Crystal	Case	Method	Result
isolated F⁰–Mo⁰ atom pair	unrestricted formalism, lowest electronic state obtained	scalar-relativistic r2SCAN	spin-squared expectation value ⟨S²⟩ at 0.5 Å 0.75; spin-squared expectation value ⟨S²⟩ at 0.6 Å 0.75; spin-squared expectation value ⟨S²⟩ at 0.7 Å 0.75; spin-squared expectation value ⟨S²⟩ at 0.8 Å 0.75; spin-squared expectation value ⟨S²⟩ at 0.9 Å 0.75; spin-squared expectation value ⟨S²⟩ at 1 Å 0.75
isolated Rb⁰–Mo⁰ atom pair	unrestricted formalism, lowest electronic state obtained	scalar-relativistic r2SCAN	spin-squared expectation value ⟨S²⟩ at 0.8 Å 0.77; spin-squared expectation value ⟨S²⟩ at 0.9 Å 0.75; spin-squared expectation value ⟨S²⟩ at 1 Å 3.75; spin-squared expectation value ⟨S²⟩ at 1.1 Å 3.76; spin-squared expectation value ⟨S²⟩ at 1.2 Å 3.76; spin-squared expectation value ⟨S²⟩ at 1.3 Å 3.76
isolated Mo⁰–Rh⁰ atom pair	unrestricted formalism, lowest electronic state obtained	scalar-relativistic r2SCAN	spin-squared expectation value ⟨S²⟩ at 1.3 Å 3.76; spin-squared expectation value ⟨S²⟩ at 1.4 Å 3.76; spin-squared expectation value ⟨S²⟩ at 1.5 Å 3.76; spin-squared expectation value ⟨S²⟩ at 1.6 Å 3.77; spin-squared expectation value ⟨S²⟩ at 1.8 Å 3.77; spin-squared expectation value ⟨S²⟩ at 2 Å 4.07
isolated K⁰–Br⁰ atom pair	unrestricted formalism, lowest electronic state obtained	scalar-relativistic r2SCAN	spin-squared expectation value ⟨S²⟩ at 0.5 Å 2.01; spin-squared expectation value ⟨S²⟩ at 0.6 Å 2.00; spin-squared expectation value ⟨S²⟩ at 0.7 Å 2.00; spin-squared expectation value ⟨S²⟩ at 0.8 Å 2.00; spin-squared expectation value ⟨S²⟩ at 0.9 Å 2.00; spin-squared expectation value ⟨S²⟩ at 1 Å 2.00